DFT results

Within r2SCAN with HSE06 band edges, Ca2P2S6 in P2_1/c, monoclinic (remark: only lower bounds) is found to have a Fermi-level limit for hole doping measured upward from the top of the valence band of 0.22 eV and an n-type Fermi-level limit below the conduction band edge of 1.59 eV.

Within hybrid DFT (HSE06), an interstitial hydrogen atom in wurtz-stannite Cu2HgSiS4 is found to have an ε(+1/-1) − Ev of 1.23 eV and an Ec − ε(+1/-1) of 0.41 eV.

the (010) SrAl2Te2Se2 surface in Cccm, orthorhombic (top layer half a plane of Sr, then Te) was studied in r2SCAN+rVV10, where its outward shift δz of outer Sr atoms with respect to mid-slab equals -0.80 Å.

Selenium substituting for arsenic in LaAs2 in P2_1/c, monoclinic (Wyckoff site 4e at 0.46, 0.15, 0.67, growth conditions giving the lowest defect formation energy) was studied in r2SCAN+rVV10 with HSE06 band edges, where its formation energy for EF in the middle of the band gap equals 0.81 eV.

Ca3MnBr8 in R-3m, rhombohedral was studied in r2SCAN+U+rVV10, where its formation energy from the elements equals -2.0 eV atom⁻¹.

the (010) Co2AlB2 surface in Cmmm, orthorhombic (top layer Al, then Co) was studied in DFT (r2SCAN), where its vacuum work function equals 4.6 eV.

the (010) Bi2ZnF12 surface in P-1, triclinic (top layer half a plane of F, then Bi, half a plane of F and Zn) was studied in r2SCAN+rVV10, where its surface energy σ equals 0.4 J/m^2.

Within DFT (r2SCAN), scandium substituting for hafnium complexed with tantalum substituting for hafnium in polar orthorhombic HfO2 in Pca2_1, orthorhombic (remark: some electrons of Sc_Hf–Ta_Hf(-4) may be the host's own; some electrons of Ta_Hf(-3) may be the host's own) is found to have a complex binding energy for Sc_Hf^{-1} + Ta_Hf^{-3} -> (Sc_Hf-Ta_Hf)^{-4} (> 0 is attractive) of -0.31 eV.